Calculated properties

According to rev-vdW-DF2, RuCl(CO) adsorbed on Al-terminated RuAl(100) precovered with 5.6 C per nm² (1.07 nm² cell) (remark: the surface itself rearranges; the layer rearranges into a higher form than its reference, and a lower one may exist) has a shortest Ru–Al bond length between adsorbate and surface of 2.41 Å, a shortest C–Al bond length between adsorbate and surface of 2.47 Å, a shortest O–Al bond length between adsorbate and surface of 1.88 Å, a shortest Cl–Al bond length between adsorbate and surface of 2.31 Å, a Ru–C bond length in the adsorbate of 1.80 Å and a C–O bond length in the adsorbate of 1.25 Å.